Simulation summary

When Mo on C's site in 4H-SiC (P63mc) (4H polytype, hexagonal (h) C site, charge +2, Mo relaxed off the site, like an interstitial beside a vacancy, no free-carrier scattering, 1e20 defects/cm³) is calculated with HSE06 (partly with r2SCAN force constants) + T-matrix and Boltzmann transport (remark: the same calculation in r2SCAN missed its lab check on dopants that give free carriers; the defect's scattering is probably a little low; from a small supercell, whose images affect the defect strongly), the average phonon-defect scattering rate at 2 THz due to force-constant changes only is 0.66 ns⁻¹, the average phonon-defect scattering rate at 3 THz due to force-constant changes only is 4.5 ns⁻¹, the average phonon-defect scattering rate at 4 THz due to force-constant changes only is 35 ns⁻¹, the average phonon-defect scattering rate at 6 THz due to force-constant changes only is 89 ns⁻¹, the average phonon-defect scattering rate at 8 THz due to force-constant changes only is 180 ns⁻¹ and the average phonon-defect scattering rate at 12 THz due to force-constant changes only is 180 ns⁻¹.